- K2Sn2Se5 (C2/c): r²SCAN+rVV10 average QTAIM charge of K 0.82 e, average QTAIM charge of Sn 1.29 e, average QTAIM charge of Se -0.85 e
- Cr$_3$RhN (Pm$\bar{3}$m, No. 221): r2SCAN meta-GGA optical reflectivity R at 450 nm 54 %, optical reflectivity R at 550 nm 57 %, optical reflectivity R at 633 nm 59 %, optical reflectivity R at 650 nm 59 %
- GeP$_7$ (P2$_1$/c, No. 14): r2SCAN meta-GGA energy separation ΔE to the next valence band 0.19 eV
- C9H20N2O4 (Cmc21): r²SCAN+rVV10 calculated direct gap E$_g$^dir 4.14 eV